Computed values

Compound, Space group, System, Method, Remark, Result
AlIn3P3Sb, Pm, "+2.4% uniaxial strain along [100], other dimensions held", PET-MAD-S 1.6 (machine-learned potential), -, lowest optical phonon frequency at Γ (imaginary shown as negative) 51.21 cm⁻¹
rock-salt YN, Fm-3m, +2.4% shear strain between [001] and [110], r2SCAN, -, lowest optical phonon frequency at Γ (imaginary shown as negative) 193.8 cm⁻¹
monoclinic Mg2Sb2S4BrCl, "Cm, no. 8", -, r2SCAN, -, lowest optical phonon frequency at Γ (imaginary shown as negative) 46.35 cm⁻¹; average high-frequency dielectric constant 6.071; static refractive index n(0) averaged over directions 2.464
cubic BaMoO3, -, "biaxial ε∥ = +2.4%, (001) plane", PBEsol, -, lowest optical phonon frequency at Γ (imaginary shown as negative) 126.3 cm⁻¹
monoclinic Mg4S2SeTe, "C2/m, no. 12", -, PET-OMat-S (machine-learned potential), -, lowest optical phonon frequency at Γ (imaginary shown as negative) 68.70 cm⁻¹
cubic Ra2ZrSnO6 (radium zirconium tin oxide), "Fm-3m, no. 225", -, r2SCAN, -, lowest optical phonon frequency at Γ (imaginary shown as negative) 96.93 cm⁻¹; average high-frequency dielectric constant 4.378; static refractive index n(0) averaged over directions 2.092; birefringence (ne − no) 0.000
tetragonal Zr-Ti-Au compound ZrTiAu, "I4mm, no. 107", -, PET-OMat-S (machine-learned potential), -, lowest optical phonon frequency at Γ (imaginary shown as negative) 104.7 cm⁻¹
orthorhombic Ni-Fe compound Ni2Fe3, "Immm, no. 71", -, HSE06, doubtful: it relaxed to a cell whose proportions differ from the given one's by over 8%, lowest optical phonon frequency at Γ (imaginary shown as negative) 116.9 cm⁻¹
K3Mg2F7, I4/mmm, -, PBEsol, -, lowest optical phonon frequency at Γ (imaginary shown as negative) 78.30 cm⁻¹; average high-frequency dielectric constant 2.075; static refractive index n(0) averaged over directions 1.441; birefringence (ne − no) -0.002
orthorhombic MgHg3S2Se2, "Fmm2, no. 42", -, PET-OMat-S (machine-learned potential), -, "lowest optical phonon frequency at Γ (imaginary shown as negative) 25.44 cm⁻¹; directionally averaged lattice thermal conductivity κL at 300 K 0.642 W/(m K); mean phonon thermal conductivity κph at 300 K, excluding phonon-isotope scattering 0.645 W/(m K)"
rhombohedral In2Al3P3Sb2, "R3m, no. 160", in the Ga2Al3P3Sb2 lattice, r2SCAN, -, lowest optical phonon frequency at Γ (imaginary shown as negative) 21.99 cm⁻¹
trigonal cesium hexafluorotitanate, "P-3m1, no. 164", -, PBEsol, -, lowest optical phonon frequency at Γ (imaginary shown as negative) 50.96 cm⁻¹; average high-frequency dielectric constant 2.480; static refractive index n(0) averaged over directions 1.575; birefringence (ne − no) -0.034
monoclinic GaB3As3Sb, "Cm, no. 8", -, PBEsol, -, lowest optical phonon frequency at Γ (imaginary shown as negative) 50.37 cm⁻¹
tetragonal Eu-Ca-Zn compound EuCa3Zn2, "P4mm, no. 99", -, PBEsol, -, lowest optical phonon frequency at Γ (imaginary shown as negative) 46.59 cm⁻¹
trigonal Ta-Os compound Ta2Os, "P-3m1, no. 164", -, HSE06, -, lowest optical phonon frequency at Γ (imaginary shown as negative) 147.8 cm⁻¹
trigonal ZrSnPtS6 (zirconium tin platinum sulfide), "P3m1, no. 156", sheared by +1.5% between the [1-100] and [0001] axes, PET-OMAD-S+D3(BJ) (machine-learned potential), doubtful: it relaxed to a cell whose proportions differ from the given one's by over 8%, lowest optical phonon frequency at Γ (imaginary shown as negative) 36.25 cm⁻¹